Task: estimate the DFT (PBEsol) result for neutral Zr on the Ti site (Zr_Ti) (site 1 of 2) in ZrTi4N5 (C2/m) (30-atom supercell, elemental reference states).
Answer: E_form 0.33 eV

Q: What does PW91 give for Bi4Se3S3 (P2/m)?
A: The electron effective mass is 0.15 m0.

Q: What does DFT (PBEsol) give for Hf2TaW2C5 (C2/m)?
A: The ΔHf is -0.53 eV/atom.

Q: What does PBE+D3(BJ) give for a two-dimensional crystal of GaSe (gallium selenide) (P-6m2) (3-layer stack)?
A: The avg. NN distance rNN is 2.468 Å, the out-of-plane distance between the outermost atoms is 20.71 Å and the average interlayer distance d is 7.940 Å.

Task: estimate the DFT (PBE) result for a sheet of PtCdSb3 (I4mm) (2 layers).
Answer: average DOS within approximately ±0.2 eV of the Fermi level 0.509 states/eV per atom

Task: estimate the DFT (PBEsol) result for B incorporated on the C sublattice (B_C) (next to 3 Nb and 3 Ta) in Ti2NbTa2C5 (R3m) (B doping level: 6.67%).
Answer: average DOS within approximately ±0.4 eV of the Fermi level 0.297 states/eV per atom

Q: What does DFT (PBEsol) give for In2Ga2AlP5 (R3m)?
A: The stiffness matrix element C13 is 41.04 GPa, the stiffness matrix element C33 is 154.1 GPa, the stiffness matrix element C44 is 36.40 GPa, the Voigt-Reuss-Hill Poisson ratio ν_VRH is 0.271, the Vickers hardness (empirical model) is 6.226 GPa and the polycrystalline longitudinal sound velocity is 5.645 km s⁻¹.

Q: What does DFT (PBEsol) give for the (001) surface of V4GaS8 (F-43m) (9.6 Å film)?
A: The specific surface energy is 0.39 J/m2.